Calculated properties

CLaMoSi2W (Pmmm) by r2SCAN => electron occupation of the 4d subshell per molybdenum atom 5.3, Mo 4d-band center vs. EF (occupied states) -3.07 eV, electron occupation of the 3p subshell per silicon atom 2.8, Si 3p-band center vs. EF (occupied states) -3.58 eV, electron occupation of the 2p subshell per carbon atom 3.2, C 2p-band center vs. EF (occupied states) -4.39 eV
Ga4NiRh3Sr2 (P-4m2) by r2SCAN => electron occupation of the 4p subshell per gallium atom 2.2, Ga 4p-band center vs. EF (occupied states) -2.85 eV
LiMgRhH6 (P-43m) by r2SCAN => electron occupation of the 4d subshell per rhodium atom 8.4, Rh 4d-band center vs. VBM (occupied states) -1.87 eV, electron occupation of the 1s subshell per hydrogen atom 1.3, H 1s-band center vs. VBM (occupied states) -2.63 eV
ZnGaBi (F-43m) by r2SCAN => electron occupation of the 3d subshell per zinc atom 10, Zn 3d-band center vs. EF (occupied states) -7.76 eV, electron occupation of the 4s subshell per gallium atom 1.8, Ga 4s-band center vs. EF (occupied states) -5.18 eV, electron occupation of the 4p subshell per gallium atom 1.9, electron occupation of the 6s subshell per bismuth atom 1.8
BaCu2(AsO4)2 (P21/c) by r2SCAN => electron occupation of the 5p subshell per barium atom 5.9, Ba 5p-band center vs. VBM (occupied states) -11.05 eV, electron occupation of the 3d subshell per copper atom 9.2, Cu 3d-band center vs. VBM (occupied states) -1.81 eV, electron occupation of the 4s subshell per arsenic atom 0.5, As 4s-band center vs. VBM (occupied states) -9.14 eV
In3La4Mg (I4/mmm) by r2SCAN => electron occupation of the 5p subshell per indium atom 2.1, In 5p-band center vs. EF (occupied states) -1.36 eV
F6HgKRh (Imma) by r2SCAN => electron occupation of the 2p subshell per fluorine atom 5.6, F 2p-band center vs. VBM (occupied states) -4.27 eV
Au2BaSn2 (I4/mmm) by r2SCAN => electron occupation of the 5p subshell per tin atom 2.9, Sn 5p-band center vs. EF (occupied states) -3.02 eV
Ru2Si4Y3 (C2/m) by r2SCAN => electron occupation of the 4d subshell per yttrium atom 2.1, Y 4d-band center vs. EF (occupied states) -2.53 eV, electron occupation of the 4d subshell per ruthenium atom 7.5, Ru 4d-band center vs. EF (occupied states) -2.67 eV, electron occupation of the 3p subshell per silicon atom 2.8, Si 3p-band center vs. EF (occupied states) -3.18 eV
C13H10Cl5NO (P-1) by r²SCAN+rVV10 => electron occupation of the 2p subshell per carbon atom 2.7, C 2p-band center vs. VBM (occupied states) -5.13 eV, electron occupation of the 1s subshell per hydrogen atom 0.6, H 1s-band center vs. VBM (occupied states) -5.42 eV, electron occupation of the 2p subshell per oxygen atom 4.7, O 2p-band center vs. VBM (occupied states) -4.75 eV
MnO6TeZn2 (C2/c) by r²SCAN+U => electron occupation of the 3d subshell per zinc atom 9.9, Zn 3d-band center vs. VBM (occupied states) -5.61 eV, electron occupation of the 3d subshell per manganese atom 5.2, Mn 3d-band center vs. VBM (occupied states) -2.45 eV, electron occupation of the 5s subshell per tellurium atom 0.7, Te 5s-band center vs. VBM (occupied states) -11.10 eV
CoGe2Ho (Cmcm) by r2SCAN => electron occupation of the 4p subshell per germanium atom 2.9, Ge 4p-band center vs. EF (occupied states) -3.57 eV
Zr8Co2C (C2/m) by r2SCAN => electron occupation of the 4d subshell per zirconium atom 3.1, Zr 4d-band center vs. EF (occupied states) -1.68 eV, electron occupation of the 3d subshell per cobalt atom 7.9, Co 3d-band center vs. EF (occupied states) -2.01 eV, electron occupation of the 2p subshell per carbon atom 3.3, C 2p-band center vs. EF (occupied states) -3.05 eV
AcGaS3 (C2/m) by r²SCAN+rVV10 => electron occupation of the 4s subshell per gallium atom 0.9, Ga 4s-band center vs. VBM (occupied states) -7.52 eV, electron occupation of the 4p subshell per gallium atom 1.7, electron occupation of the 6d subshell per actinium atom 1.7, electron occupation of the 5f subshell per actinium atom 0.5, Ac 5f-band center vs. VBM (occupied states) -2.98 eV
NiTa3S6 (P6322) by r2SCAN => electron occupation of the 3d subshell per nickel atom 8.6, Ni 3d-band center vs. EF (occupied states) -2.75 eV, electron occupation of the 5d subshell per tantalum atom 4.0, electron occupation of the 3p subshell per sulfur atom 4.5, S 3p-band center vs. EF (occupied states) -4.12 eV
CsRbCaH4 (I4mm) by r2SCAN => electron occupation of the 5p subshell per cesium atom 6.0, Cs 5p-band center vs. VBM (occupied states) -7.67 eV, electron occupation of the 4p subshell per rubidium atom 6.0, Rb 4p-band center vs. VBM (occupied states) -10.38 eV, electron occupation of the 1s subshell per hydrogen atom 1.6, H 1s-band center vs. VBM (occupied states) -0.71 eV